Calculated properties

| crystal | system | functional | remark | result |
|---|---|---|---|---|
| a-Si3N4 (NH2 areal density = 4.3 nm⁻², NH areal density = 4.3 nm⁻²) | etch step (*N)2(*NH)Si(NH2) + HF(g) → (*N)(*NH)SiF(NH2) + *NH (HF breaking the Si-N back bond (to *N), with a neighbouring group of the surface as the proton's relay), at the Si that starts bonded to N at 1.71, N at 1.71, N at 1.81 and N at 1.85 Å, whose 1.85 Å bond breaks, 1.16 nm² cell | r2SCAN+rVV10 | one patch of a glass that a learned potential made; one site of one small amorphous model; the surface is metastable, as it has a lower form | highest occupied level of the slab (before the step, relative to vacuum) -4.52 eV; lowest unoccupied level of the slab (before the step, relative to vacuum) -0.78 eV |
| hydroxylated (101) face of α-cristobalite (SiO2) bearing 4.9 Q³ silanols per nm² | etch step H(g) → H (on the site's own Si), with the surface's Si-C parted (the first reaction of H• near the Si-O back bond of (*CH2)2(*O)SiF; CH2 in place of two of the site's O neighbours), 1.63 nm² cell | r2SCAN+rVV10 | - | highest occupied level of the slab (before the step, relative to vacuum) -7.67 eV; lowest unoccupied level of the slab (before the step, relative to vacuum) -1.38 eV; change in the cell's outward dipole (at the transition state, from the surface before the step) -0.07 e Å |
| bare (101) surface of anatase TiO2 | reaction Sn(NMe2)4 → Sn(NMe2)3* + NMe2* (dissociative adsorption), 1.16 nm² cell | r2SCAN+rVV10 | - | highest occupied level of the slab (before the step, relative to vacuum) -7.86 eV; lowest unoccupied level of the slab (before the step, relative to vacuum) -4.97 eV; change in the cell's outward dipole (with the products adsorbed, from the surface before the step) 0.82 e Å |
| hydroxylated m-ZrO2(001) with 7.5 bridging OH per nm² | reaction O-H* + O-Ta(NMe2)4* → (O)2Ta(NMe2)3* + HNMe2 (later ligand exchange; following O-H* + Ta(NMe2)5 → O-Ta(NMe2)4* + HNMe2; the grafted Ta is bonded to two O of the surface), 1.07 nm² cell | r2SCAN+rVV10 | - | highest occupied level of the slab (before the step, relative to vacuum) -4.69 eV; lowest unoccupied level of the slab (before the step, relative to vacuum) -2.04 eV; change in the cell's outward dipole (at the transition state, from the surface before the step) 0.13 e Å |
| bare Si(100), with buckled dimers (p(2×2)) | etch step CF3I(g) → CF3 (on 1 Si) + I (on 1 Si) (CF3I breaking its C-I bond), 1.18 nm² cell | r2SCAN+rVV10 | its k-points omit Γ, so the gap may be too wide | highest occupied level of the slab (before the step, relative to vacuum) -5.35 eV; lowest unoccupied level of the slab (before the step, relative to vacuum) -4.91 eV |
| bare WZ ZnO (10-10) surface | etch step *ZnCl + HCl(g) → *ZnCl-Cl + H (on 1 O), where Cl is shared with Zn (HCl splitting its H-Cl bond; once the site has reacted with 1 HCl), 1.34 nm² cell | r2SCAN+rVV10 | - | highest occupied level of the slab (before the step, relative to vacuum) -6.03 eV; lowest unoccupied level of the slab (before the step, relative to vacuum) -4.78 eV; change in the cell's outward dipole (with the products adsorbed, from the surface before the step) -0.18 e Å |
| hydroxylated bixbyite In2O3(111) with 3.4 bridging OH per nm² | etch step *In + *OH + HF(g) + NH3(g) → *In-F + H2O(g) + NH3(g) (HF turning OH into H2O, with NH3 as the proton's relay), 1.78 nm² cell | r2SCAN+rVV10 | - | highest occupied level of the slab (before the step, relative to vacuum) -5.78 eV; lowest unoccupied level of the slab (before the step, relative to vacuum) -4.04 eV; highest occupied level of the slab (after the step, with any gaseous product gone, relative to vacuum) -5.88 eV; lowest unoccupied level of the slab (after the step, with any gaseous product gone, relative to vacuum) -4.17 eV |
| bare α-Al2O3(0001) slab | etch step *AlBr + *O + HBr(g) → *AlBr-Br + *O-H (HBr splitting its H-Br bond; once the site has reacted with 1 HBr), 1.37 nm² cell | r2SCAN+rVV10 | - | highest occupied level of the slab (before the step, relative to vacuum) -6.95 eV; lowest unoccupied level of the slab (before the step, relative to vacuum) -1.95 eV |
| hydroxylated monoclinic HfO2(-111), with 2.3 terminal OH and 2.3 bridging OH per nm² | reaction O-H* + TiI4 → O-TiI3* + HI (first ligand exchange), 1.31 nm² cell | r2SCAN+rVV10 | - | highest occupied level of the slab (before the step, relative to vacuum) -7.02 eV; lowest unoccupied level of the slab (before the step, relative to vacuum) -2.18 eV; highest occupied level of the slab (after the step, with any gaseous product gone, relative to vacuum) -6.33 eV; lowest unoccupied level of the slab (after the step, with any gaseous product gone, relative to vacuum) -4.81 eV |
| Ge-capped Si(001)-(2×1) surface, otherwise clean | reaction SbH* → Sb* + H* (decomposition of an adsorbed fragment; the group's H moves to a surface Ge atom that is two bonds from its site) bridging the two atoms of one dimer (Ge and Ge), 2.36 nm² cell | r2SCAN+rVV10 | its k-points omit Γ, so the gap may be too wide | highest occupied level of the slab (before the step, relative to vacuum) -5.08 eV; lowest unoccupied level of the slab (before the step, relative to vacuum) -4.38 eV |
| (001)-oriented silicon strained −1.5% in plane, with its 2×1 surface capped by hydrogen | neutral In atom on Si's site, 2.29 nm² cell | r2SCAN+rVV10 | its k-points omit Γ, so the gap may be too wide | highest occupied level of the slab (with In in the fourth atomic layer (between the dimer rows), relative to vacuum) -4.86 eV; lowest unoccupied level of the slab (with In in the fourth atomic layer (between the dimer rows), relative to vacuum) -4.73 eV; highest occupied level of the slab (with In in the fourth atomic layer (under a dimer row), relative to vacuum) -4.88 eV; lowest unoccupied level of the slab (with In in the fourth atomic layer (under a dimer row), relative to vacuum) -4.78 eV |